Relaxed structures from a DFT study of interstitial O at the As core of the perfect 60° dislocation in GaAs (F-43m)

They can include metastable forms and reference structures, such as a clean host or a free molecule. Learned potentials proposed many of the starting structures, and made any amorphous part.

The host after the guest has left (288 As and 288 Ga atoms), relaxed in r2SCAN:
576
Lattice="18.9511 -19.7375 -0.8986 22.6495 19.7375 0.508 0 0 16.0337" pbc="T T T"
As 24.816 -0.428 -0.211
As 23.016 -3.704 0.029
Ga 18.329 -2.895 0.024
Ga 25.32 -2.863 0.029
As 16.093 -3.764 0.11
As 20.64 -16.86 0.201
Ga 23.017 -16.02 0.197
As 23.189 -13.553 0.231
As 25.607 -10.262 0.236
Ga 20.93 -9.452 0.223
As 20.877 -6.991 0.171
As 27.957 -6.904 0.218
Ga 16.276 -6.199 0.228
Ga 23.182 -6.167 0.152
As 30.337 -3.424 0.197
Ga 16.122 -16.044 0.259
As 16.279 -13.593 0.319
Ga 25.553 -12.753 0.251
Ga 18.582 -12.747 0.259
As 18.629 -10.292 0.265
Ga 27.951 -9.421 0.282
Ga 30.301 -5.981 0.28
Ga 14.083 -9.51 0.379
As 14.031 -7.097 0.383
Ga 11.861 -2.921 0.407
As 11.789 -10.294 0.502
Ga 32.877 -2.733 0.494
Ga 9.536 -6.259 0.608
As 7.217 -6.993 0.705
As 9.616 -3.839 0.694
As 40.426 -0.439 0.656
As 33.501 -0.313 0.733
Ga 35.912 0.445 0.687
Ga 5.198 -2.849 0.85
As 36.458 2.867 0.831
As 5.779 -0.43 1.027
Ga 1.194 0.442 1.039
Ga 8.219 0.399 1.033
Ga 32.133 3.97 1.002
Ga 34.443 7.039 0.952
As 8.84 2.801 1.111
As 29.897 3.113 1.141
As 32.129 6.358 1.053
Ga 11.403 3.538 1.25
Ga 27.568 7.095 1.236
As 27.544 9.521 1.249
Ga 29.84 10.323 1.152
As 11.308 6.062 1.274
Ga 13.656 6.944 1.336
As 13.659 9.464 1.286
Ga 22.975 10.284 1.348
Ga 25.342 13.593 1.328
Ga 25.442 3.754 1.416
As 18.4 6.156 1.416
As 25.318 6.202 1.353
Ga 20.705 6.985 1.408
As 20.671 9.447 1.377
Ga 16.005 10.281 1.354
As 23.036 12.741 1.372
As 16.067 12.769 1.357
Ga 18.428 13.561 1.395
As 25.525 16.047 1.4
As 16.242 2.839 1.482
As 23.207 2.869 1.515
Ga 18.542 3.687 1.511
As 18.625 16.024 1.453
Ga 21 16.862 1.458
As 14.46 -0.575 1.641
Ga 16.67 0.397 1.699
As 21.362 -0.435 1.779
As 28.266 -0.351 1.785
Ga 23.616 0.43 1.751
As 19.524 -3.718 2.046
Ga 21.796 -2.876 2.004
As 26.603 -3.647 2.077
Ga 14.967 -2.938 2.145
Ga 28.948 -2.762 2.13
Ga 30.262 0.908 2.068
As 17.199 -16.889 2.25
Ga 19.534 -16.024 2.212
Ga 22.04 -12.731 2.235
As 22.095 -10.266 2.229
Ga 24.424 -9.446 2.23
As 17.427 -7.02 2.232
As 24.39 -6.97 2.171
Ga 19.703 -6.172 2.169
Ga 26.716 -6.126 2.198
As 19.712 -13.566 2.256
Ga 15.185 -12.744 2.337
As 29.116 -10.294 2.309
Ga 17.488 -9.465 2.273
As 31.477 -6.875 2.316
As 15.209 -10.314 2.371
Ga 12.898 -6.315 2.412
As 12.802 -3.922 2.406
Ga 10.637 -9.512 2.521
Ga 33.856 -6.116 2.456
As 34.016 -3.631 2.505
As 10.621 -7.11 2.581
Ga 36.453 -2.861 2.564
Ga 6.095 -6.194 2.732
Ga 8.506 -3.065 2.747
As 36.968 -0.431 2.68
Ga 39.351 0.417 2.668
As 6.201 -3.762 2.823
Ga 32.566 0.733 2.779
Ga 35.459 3.788 2.854
As 35.539 6.21 2.935
As 9.116 -0.705 3.041
As 2.301 -0.415 3.019
Ga 4.691 0.437 3.035
As 33.167 3.087 2.975
As 5.211 2.869 3.089
Ga 7.658 3.632 3.121
Ga 30.994 7.121 3.078
As 30.966 9.524 3.134
Ga 28.755 3.91 3.162
As 7.761 6.125 3.161
As 28.716 6.318 3.222
As 12.675 2.723 3.33
Ga 10.135 6.92 3.255
As 24.119 9.463 3.343
Ga 12.489 10.332 3.269
Ga 26.402 10.315 3.268
As 26.444 12.751 3.312
As 26.592 2.921 3.426
As 14.879 6.13 3.367
As 21.881 6.166 3.417
Ga 17.204 6.972 3.407
Ga 24.16 7.014 3.361
As 17.181 9.45 3.367
Ga 19.51 10.268 3.381
As 19.577 12.733 3.395
Ga 21.908 13.566 3.386
As 22.111 16.023 3.447
Ga 24.449 16.891 3.419
Ga 13.198 0.26 3.513
As 19.761 2.862 3.539
Ga 14.993 3.64 3.451
Ga 22.034 3.709 3.504
Ga 20.153 0.416 3.743
Ga 27.037 0.506 3.737
As 17.895 -0.445 3.757
As 24.818 -0.424 3.799
As 23.017 -3.701 4.037
Ga 18.355 -2.876 4.035
Ga 25.32 -2.86 4.037
As 16.132 -3.772 4.138
As 20.648 -16.863 4.202
Ga 23.028 -16.025 4.197
As 23.191 -13.557 4.236
As 25.609 -10.268 4.243
Ga 20.93 -9.45 4.23
As 20.879 -6.99 4.179
As 27.958 -6.907 4.227
Ga 16.284 -6.21 4.244
Ga 23.183 -6.164 4.159
As 30.336 -3.426 4.205
Ga 16.12 -16.044 4.265
As 16.279 -13.593 4.326
Ga 25.554 -12.76 4.259
Ga 18.58 -12.743 4.265
As 18.628 -10.288 4.272
Ga 27.953 -9.426 4.293
Ga 30.301 -5.983 4.289
Ga 14.081 -9.505 4.393
As 14.034 -7.089 4.402
Ga 11.681 -3.054 4.391
As 11.181 -0.675 4.384
As 11.785 -10.283 4.504
Ga 32.875 -2.735 4.502
Ga 9.482 -6.36 4.614
As 7.17 -7.044 4.717
As 9.485 -3.975 4.722
As 40.438 -0.441 4.654
As 33.496 -0.314 4.74
Ga 35.905 0.445 4.692
As 36.456 2.866 4.837
Ga 5.197 -2.852 4.854
As 5.749 -0.437 5.046
Ga 1.215 0.438 5.028
Ga 8.182 0.354 5.034
Ga 32.134 3.974 5.01
Ga 34.442 7.048 4.958
As 8.836 2.765 5.136
As 29.898 3.114 5.148
As 32.129 6.363 5.059
Ga 27.56 7.08 5.245
Ga 29.817 10.286 5.162
Ga 11.375 3.465 5.293
As 11.317 6.015 5.274
Ga 13.654 6.93 5.347
As 13.658 9.453 5.294
As 27.525 9.5 5.258
Ga 25.343 13.593 5.333
Ga 25.439 3.749 5.425
As 18.403 6.157 5.426
As 25.311 6.193 5.361
Ga 20.709 6.986 5.417
As 20.672 9.448 5.385
Ga 16.003 10.276 5.362
Ga 22.977 10.284 5.354
As 23.037 12.741 5.379
As 16.066 12.765 5.364
Ga 18.427 13.559 5.401
As 25.525 16.044 5.405
As 16.253 2.84 5.503
As 23.204 2.866 5.524
Ga 18.553 3.691 5.52
As 18.626 16.022 5.459
Ga 21.003 16.862 5.459
As 14.453 -0.533 5.641
Ga 16.685 0.394 5.721
As 21.359 -0.436 5.788
As 28.266 -0.349 5.795
Ga 23.613 0.428 5.761
Ga 21.802 -2.875 6.017
As 19.531 -3.716 6.058
As 26.605 -3.644 6.084
Ga 14.945 -2.931 6.104
Ga 28.949 -2.76 6.138
Ga 30.263 0.911 6.081
Ga 19.531 -16.026 6.209
Ga 22.038 -12.729 6.237
As 22.096 -10.265 6.233
Ga 24.424 -9.443 6.233
As 17.434 -7.023 6.246
As 24.392 -6.967 6.176
Ga 19.708 -6.171 6.178
Ga 26.716 -6.123 6.204
As 17.198 -16.894 6.251
As 19.712 -13.57 6.257
Ga 15.186 -12.747 6.346
As 29.118 -10.313 6.314
Ga 17.492 -9.469 6.284
As 31.476 -6.881 6.323
As 15.211 -10.317 6.377
Ga 12.882 -6.282 6.409
As 12.764 -3.869 6.394
Ga 10.641 -9.52 6.535
Ga 33.855 -6.119 6.464
As 34.015 -3.634 6.511
As 10.617 -7.12 6.593
Ga 36.452 -2.863 6.568
Ga 6.079 -6.205 6.745
As 36.964 -0.433 6.681
Ga 39.345 0.414 6.66
As 6.169 -3.773 6.841
Ga 8.471 -3.086 6.772
Ga 32.568 0.734 6.789
Ga 35.459 3.789 6.86
As 35.539 6.211 6.94
As 2.281 -0.416 7.029
Ga 4.663 0.438 7.042
As 33.168 3.089 6.982
As 9.067 -0.719 7.088
As 5.205 2.867 7.098
Ga 7.654 3.625 7.137
Ga 30.994 7.117 7.088
As 30.966 9.518 7.143
Ga 28.755 3.907 7.171
As 7.76 6.117 7.17
As 28.715 6.314 7.231
Ga 10.142 6.891 7.259
Ga 12.487 10.323 7.277
Ga 26.394 10.307 7.278
As 26.43 12.743 7.323
As 12.665 2.713 7.361
As 26.591 2.919 7.436
As 14.875 6.125 7.38
As 21.878 6.163 7.426
Ga 17.203 6.968 7.418
Ga 24.156 7.009 7.37
As 17.178 9.446 7.376
As 24.113 9.458 7.352
Ga 19.508 10.264 7.389
As 19.574 12.73 7.402
Ga 21.905 13.563 7.392
Ga 24.441 16.889 7.423
Ga 13.154 0.252 7.526
Ga 14.99 3.638 7.466
Ga 22.032 3.707 7.514
As 22.105 16.02 7.452
As 19.759 2.86 7.552
Ga 27.033 0.504 7.747
As 17.896 -0.444 7.775
As 24.813 -0.426 7.81
Ga 20.155 0.414 7.755
As 23.023 -3.703 8.046
Ga 18.343 -2.879 8.038
Ga 25.325 -2.861 8.046
As 16.106 -3.755 8.123
As 20.634 -16.862 8.204
Ga 23.008 -16.014 8.195
As 23.186 -13.549 8.239
As 25.606 -10.26 8.245
Ga 20.934 -9.454 8.238
As 20.884 -6.993 8.186
As 27.958 -6.905 8.23
Ga 16.276 -6.2 8.245
Ga 23.187 -6.167 8.167
As 30.337 -3.425 8.212
Ga 16.124 -16.052 8.271
As 16.283 -13.602 8.331
Ga 18.585 -12.755 8.271
Ga 25.549 -12.749 8.26
As 18.636 -10.302 8.275
Ga 27.952 -9.422 8.291
Ga 30.301 -5.982 8.295
Ga 14.079 -9.503 8.39
As 14.026 -7.082 8.389
Ga 11.654 -3.041 8.409
As 11.136 -0.671 8.432
As 11.788 -10.294 8.514
Ga 32.878 -2.734 8.51
Ga 9.474 -6.374 8.626
As 7.162 -7.053 8.726
As 9.472 -3.988 8.737
As 40.409 -0.442 8.655
As 33.502 -0.314 8.748
Ga 35.913 0.445 8.7
As 36.458 2.866 8.844
Ga 5.164 -2.857 8.867
Ga 1.167 0.443 9.019
Ga 32.134 3.97 9.019
Ga 34.444 7.038 8.967
As 5.696 -0.439 9.061
Ga 8.126 0.346 9.063
As 32.13 6.358 9.068
As 8.808 2.754 9.161
As 29.899 3.111 9.157
Ga 29.813 10.276 9.17
Ga 11.352 3.441 9.332
As 11.311 6.001 9.292
Ga 27.557 7.074 9.253
As 13.655 9.446 9.304
As 27.521 9.494 9.266
Ga 25.331 13.585 9.343
Ga 25.436 3.744 9.435
As 18.397 6.151 9.438
As 25.308 6.189 9.37
Ga 13.648 6.921 9.363
Ga 20.703 6.981 9.427
As 20.666 9.443 9.394
Ga 16 10.271 9.372
Ga 22.97 10.279 9.364
As 23.027 12.735 9.388
As 16.064 12.761 9.373
Ga 18.424 13.555 9.41
As 25.501 16.037 9.417
As 16.24 2.833 9.521
As 23.201 2.863 9.534
Ga 18.543 3.685 9.533
As 18.621 16.019 9.466
Ga 20.995 16.858 9.465
As 14.434 -0.539 9.67
Ga 16.673 0.384 9.738
As 21.347 -0.439 9.804
As 28.268 -0.352 9.801
Ga 23.605 0.425 9.772
Ga 21.802 -2.878 10.019
As 19.532 -3.719 10.057
As 26.605 -3.648 10.093
Ga 14.95 -2.939 10.118
Ga 28.95 -2.763 10.147
Ga 30.265 0.906 10.085
Ga 19.533 -16.029 10.223
Ga 22.04 -12.733 10.25
As 22.097 -10.268 10.245
Ga 24.425 -9.445 10.243
As 17.44 -7.041 10.232
As 24.392 -6.97 10.187
Ga 19.709 -6.175 10.182
Ga 26.717 -6.127 10.212
As 17.199 -16.893 10.264
As 19.713 -13.571 10.27
Ga 15.188 -12.755 10.347
As 29.113 -10.293 10.314
Ga 17.496 -9.483 10.281
As 31.477 -6.875 10.33
As 15.214 -10.326 10.371
Ga 12.885 -6.309 10.409
As 12.771 -3.894 10.38
Ga 10.641 -9.535 10.543
Ga 33.856 -6.116 10.472
As 34.016 -3.632 10.52
As 10.617 -7.137 10.598
Ga 36.454 -2.862 10.579
As 36.969 -0.432 10.694
Ga 39.353 0.414 10.681
Ga 6.07 -6.218 10.753
As 6.147 -3.785 10.847
Ga 8.444 -3.101 10.774
Ga 32.57 0.732 10.796
Ga 35.46 3.786 10.87
As 2.21 -0.414 11.021
Ga 4.552 0.463 11.005
As 33.168 3.087 10.991
As 35.539 6.207 10.951
As 5.171 2.874 11.094
Ga 7.615 3.651 11.144
Ga 30.993 7.111 11.097
As 8.92 -0.712 11.154
Ga 28.755 3.903 11.18
As 7.75 6.139 11.167
As 28.714 6.309 11.239
As 30.964 9.512 11.151
Ga 10.13 6.921 11.258
Ga 12.486 10.331 11.283
Ga 26.389 10.301 11.286
As 26.422 12.737 11.332
As 12.641 2.719 11.426
As 26.591 2.916 11.443
As 14.869 6.12 11.396
As 21.873 6.156 11.436
Ga 17.197 6.962 11.43
Ga 24.152 7.004 11.379
As 17.175 9.442 11.386
As 24.108 9.453 11.36
Ga 19.504 10.26 11.399
As 19.57 12.727 11.412
Ga 21.899 13.559 11.403
Ga 24.422 16.883 11.434
Ga 14.98 3.629 11.495
Ga 22.024 3.7 11.524
As 22.091 16.017 11.463
Ga 13.278 0.303 11.63
As 19.748 2.854 11.564
As 17.859 -0.452 11.808
As 24.817 -0.429 11.814
Ga 20.127 0.406 11.771
Ga 27.037 0.502 11.753
Ga 18.354 -2.883 12.04
As 16.145 -3.814 12.089
As 23.016 -3.705 12.055
Ga 25.32 -2.864 12.054
As 20.636 -16.862 12.223
Ga 23.01 -16.021 12.215
Ga 20.932 -9.455 12.247
As 20.879 -6.994 12.195
As 27.958 -6.905 12.241
Ga 16.294 -6.245 12.237
Ga 23.183 -6.167 12.175
As 30.338 -3.425 12.222
As 11.186 -0.827 12.199
Ga 16.124 -16.047 12.283
As 16.28 -13.595 12.341
As 23.189 -13.554 12.254
Ga 25.551 -12.751 12.273
Ga 18.583 -12.749 12.282
As 18.63 -10.295 12.288
As 25.606 -10.261 12.259
Ga 27.951 -9.423 12.303
Ga 30.301 -5.981 12.304
Ga 14.084 -9.528 12.388
As 14.041 -7.115 12.379
Ga 11.672 -3.222 12.448
As 11.786 -10.295 12.528
Ga 32.878 -2.734 12.519
Ga 9.469 -6.413 12.632
As 7.152 -7.065 12.734
As 9.449 -4.029 12.724
As 40.423 -0.441 12.68
Ga 35.913 0.444 12.711
As 33.502 -0.314 12.757
Ga 5.153 -2.866 12.874
As 36.459 2.866 12.854
As 5.544 -0.424 13.01
Ga 32.134 3.969 13.028
Ga 34.442 7.038 12.978
Ga 1.191 0.442 13.061
Ga 7.866 0.407 13.065
As 8.766 2.775 13.138
As 32.128 6.357 13.079
As 29.898 3.112 13.167
Ga 29.808 10.267 13.177
As 11.3 6.054 13.279
Ga 27.555 7.071 13.26
As 13.657 9.463 13.31
As 27.516 9.489 13.274
Ga 11.359 3.505 13.424
Ga 25.436 3.743 13.441
As 18.391 6.141 13.448
As 25.307 6.187 13.378
Ga 13.642 6.944 13.372
Ga 20.698 6.974 13.435
As 20.664 9.438 13.403
Ga 16.002 10.28 13.381
Ga 22.969 10.276 13.373
As 23.025 12.733 13.398
As 16.065 12.767 13.381
Ga 18.426 13.559 13.42
Ga 25.328 13.583 13.353
As 25.492 16.034 13.427
As 23.202 2.86 13.541
Ga 18.522 3.669 13.543
As 18.623 16.022 13.478
Ga 20.997 16.861 13.482
As 16.217 2.816 13.55
As 14.395 -0.618 13.776
As 21.357 -0.441 13.802
As 28.267 -0.352 13.81
Ga 16.625 0.358 13.796
Ga 23.611 0.423 13.774
Ga 21.794 -2.881 14.031
As 19.521 -3.72 14.072
As 26.604 -3.647 14.102
Ga 14.983 -3.009 14.051
Ga 30.264 0.907 14.095
Ga 19.533 -16.025 14.238
As 24.39 -6.969 14.196
Ga 19.703 -6.175 14.191
Ga 26.716 -6.126 14.222
Ga 28.949 -2.763 14.155
As 17.199 -16.89 14.275
As 19.712 -13.568 14.281
Ga 22.04 -12.732 14.26
As 22.095 -10.267 14.254
As 29.114 -10.29 14.33
Ga 17.491 -9.472 14.299
Ga 24.424 -9.445 14.254
As 17.43 -7.028 14.259
As 31.477 -6.873 14.34
Ga 15.186 -12.747 14.361
As 15.209 -10.317 14.389
Ga 12.899 -6.372 14.402
As 12.816 -3.978 14.405
As 10.944 0.305 14.378
Ga 33.856 -6.115 14.481
As 34.016 -3.631 14.53
Ga 10.635 -9.53 14.559
As 10.617 -7.131 14.615
Ga 36.453 -2.861 14.59
As 36.969 -0.431 14.705
Ga 39.351 0.416 14.694
Ga 6.078 -6.207 14.763
As 6.172 -3.774 14.849
Ga 8.483 -3.114 14.765
Ga 32.569 0.732 14.805
Ga 35.461 3.786 14.879
As 8.83 -0.693 14.976
As 33.169 3.087 15
As 35.54 6.207 14.96
As 2.263 -0.415 15.063
Ga 4.635 0.449 15.091
As 5.187 2.874 15.118
Ga 7.627 3.646 15.139
Ga 30.991 7.113 15.108
Ga 28.754 3.906 15.189
As 7.756 6.136 15.186
As 28.713 6.313 15.248
As 30.962 9.515 15.161
Ga 10.137 6.924 15.266
Ga 12.488 10.334 15.293
Ga 26.395 10.306 15.296
As 26.43 12.742 15.34
As 12.627 2.638 15.396
As 14.87 6.13 15.392
As 21.877 6.161 15.443
Ga 17.193 6.97 15.434
Ga 24.156 7.008 15.387
As 17.179 9.45 15.393
As 24.113 9.457 15.37
Ga 19.508 10.266 15.407
As 19.574 12.732 15.421
Ga 21.904 13.564 15.413
As 26.591 2.918 15.452
Ga 14.901 3.629 15.495
Ga 22.029 3.705 15.529
As 22.1 16.021 15.476
Ga 24.434 16.889 15.453
As 19.757 2.857 15.567
Ga 12.798 -0.763 15.71
As 17.908 -0.458 15.799
Ga 20.159 0.414 15.768
Ga 27.035 0.503 15.761
